DFT results

| Compound | System | Theory | Remark | Result |
|---|---|---|---|---|
| m-zirconia | defect pair of fluorine substituting for oxygen and a fluorine interstitial, in its lowest form at each charge | DFT-r2SCAN | one charge would lose its carrier to a band; not checked against measurements | (0/−1) level relative to the valence band maximum 4.29 eV; pressure dependence of the (0/-1) level above EV, d(ET − EV)/dP 15 meV/GPa; pressure coefficient of EC − ε(0/-1) -15 meV/GPa |
| θ-TaN(0001), with a full layer of NH in the places of the next N | reaction N-H* + HfCl4 → N-HfCl3* + HCl (first ligand exchange), 0.89 nm² cell | r²SCAN+rVV10 | - | transition-state interatomic distance of the H–Cl bond made in the reaction 1.50 angstrom; transition-state interatomic distance of the Hf–N bond made in the reaction 2.19 angstrom; d(N–H) at the TS (bond cleaved) 1.42 angstrom; d(Hf–Cl) at the TS (bond cleaved) 3.36 angstrom; lower bound on ν‡ (imaginary mode, absolute value) 662 1/cm |